Calculated properties

the reaction RuCl(CO)2* → Ru(CO)2* + Cl* on Ru(0001) | harmonic transition-state theory on RPBE//rev-vdW-DF2 (remark: a ligand is bound by another atom than usual) | log10 of the site-normalized backward rate constant in s⁻¹ at unit coverages, 300 °C 11.4
N2O* dissociation to NO* + N* on (CH3)3CN/Mo(110) with 2.9 (CH3)3CN species/nm², simulation cell of 1.75 nm² in the surface plane | harmonic transition-state theory on RPBE//rev-vdW-DF2 | log10 of the site-normalized backward rate constant in s⁻¹ at unit coverages, 300 °C -7.5 | log10 of the unblocked reaction probability per gas-surface encounter at 300 °C (no blocking by the layer) 0.0